Simulation summary

Formula	Space group	System	Method	Remark	Result
ZnO	-	sodium-for-zinc substitution adjacent to a nitrogen-for-oxygen substitution, charge state -1, total spin 1/2, approximate point group C3v	DD-PBE0 on HSE06 geometries	-	total net spin on nitrogen atoms 0.85 electrons; total net spin on sodium atoms 0.04 electrons; total net spin on oxygen atoms 0.08 electrons; total net spin on zinc atoms 0.04 electrons
amorphous InGaO_x (In/Ga = 2/1)	-	In atom (bonded to 5 O; 3.84 Å from the defect) at interstitial H (charge -1; as a hydroxyl; nearest metals Ga at 2.6 Å, In at 2.7 Å, In at 2.7 Å, In at 2.8 Å and Ga at 3.0 Å)	r2SCAN	such values missed their lab check, which had only other elements; a learned potential made the glass; it may ionize in a larger cell; metals trap two of the electrons, and in HSE06 such forms are almost never as stable as charge +1	quadrupole coupling constant C_Q of ¹¹⁵In -326 MHz; asymmetry ηQ of the quadrupole coupling tensor 0.55
amorphous Ga2O3	-	Ga atom (bonded to 4 O; 3.12 Å from the defect) at an O vacancy (charge 0; the missing O was bonded to 3 Ga; nearest metals Ga at 1.4 Å, Ga at 1.6 Å, Ga at 2.3 Å, Ga at 3.1 Å and Ga at 3.6 Å)	LAK on r²SCAN geometries	such values missed their lab check; a learned potential made the glass	⁷¹Ga quadrupolar coupling constant C_Q -14.2 MHz
reaction AlH2(iPr-amd)* → AlH2* + iPr-amd* on Al-terminated Ni2Al3(10-11)	-	iPr-amd: N,N'-diisopropylacetamidinate	rev-vdW-DF2	this method missed its lab check	forward barrier Ea,fwd, referenced to the adsorbed reactant 0.97 eV; transition-state energy referenced to the vapor-phase reactant -1.16 eV
the reaction Ir(C2H4)2(acac)* → Ir(C2H4)2* + acac* on Ir(111) precovered with 5.0 C2H5 per nm²	-	1.61 nm² cell, acac: acetylacetonate	harmonic transition-state theory on rev-vdW-DF2	this method missed its lab check on clean surfaces' barriers; the barrier may be too high, as the path starts above the reactants' lowest state; DFT didn't follow the whole path; may be too fast, as any rise to the separated fragments isn't counted	log10(kf/s⁻¹) at 200 °C -18.6; log10(kf/s⁻¹) at 300 °C -13.4; log10(kf/s⁻¹) at 400 °C -9.7; decadic logarithm of the reactive sticking coefficient at 300 °C in the absence of blocking by the layer -25.1
4H-SiC	P6_3mc, #186	titanium-for-silicon substitution adjacent to a silicon-on-carbon antisite defect, 4H polytype, charge -1, spin 1/2, on the quasi-cubic site of C and the quasi-cubic site of Si, about Cs symmetry, nucleus: Ti with 4 C at 1.98 to 2.36 Å and 3 Si at 2.35 to 2.64 Å, part of the defect and with the most spin	HSE06	transition-metal guests' couplings missed their lab check; the orbital term is left out, and may be large	dipolar hyperfine constant T for ⁴⁷Ti (A∥ = a_iso + 2T) 9.79 MHz
clean MgO(100)	-	etch step SF4(g) → F (on 1 Mg) + SF3 (on 2 Mg and 1 O), with the surface's Mg-O parted (SF4 breaking its S-F bond), in-plane cell area of 1.41 nm²	r²SCAN+rVV10	the saddle covers only a later part of the step	outward dipole moment of the cell at the TS relative to the unreacted surface -0.75 e Å
m-ZrO2	-	platinum-for-zirconium substitution, q = +1, S = 1/2, approximately C1 symmetry	DD-PBE0 on HSE06 geometries	-	total net spin on oxygen atoms 0.72 electrons; total net spin on platinum atoms 0.29 electrons; total net spin on zirconium atoms -0.01 electrons
MoP	P-6m2, #187	interstitial chromium (Cr_i) diffusion	RPBE on r²SCAN geometries	-	magnetic moment of Cr at the transition state 0.75 Bohr magnetons
the reaction Ni(tmeda)Cl2* + Al* → Ni(tmeda)Cl* + AlCl* on Ni(111)	-	tmeda: tetramethylethylenediamine	harmonic transition-state theory on rev-vdW-DF2	this method missed its lab check on barriers; no saddle was found on the path; further bonds break past the saddle	log10 of the forward rate constant in s⁻¹ at 200 °C, per site at unit coverages 12.5; log10 of the forward rate constant in s⁻¹ at 300 °C, per site at unit coverages 12.7; log10 of the forward rate constant in s⁻¹ at 400 °C, per site at unit coverages 12.8; common logarithm of the rate constant of the back reaction in s⁻¹ per site, at 300 °C and unit coverages -2.1
HCOOH adsorption complex on clean Al(111)	-	intact molecule, surface coverage 0.91 nm^-2	rev-vdW-DF2	the same calculation in r2SCAN+rVV10 missed its lab check	E_ads (negative for stable adsorption) -0.95 eV
the aqueous cleavage of the Si-O bond of SiF3-OSi(OH)3 (a cluster model of SiO2) by acid hydrolysis with H3O⁺	-	1 further explicit water, etchant at 1 mol/L, associative path	ωB97M-V/SMD//B3LYP-D4	this method missed its lab check; a lower path may exist; with so few waters the barrier may be far off	gas-phase electronic contribution to the activation free energy at 25 °C 56.4 kJ mol⁻¹; continuum solvation component of the Gibbs free energy barrier at 25 °C -13.0 kJ mol⁻¹; zero-point correction to the Gibbs free energy barrier at 25 °C 9.6 kJ mol⁻¹; ΔH‡_thermal (25 °C, excl. ZPE) -3.3 kJ mol⁻¹; entropy term (-TΔS) of the free energy barrier at 25 °C 53.6 kJ mol⁻¹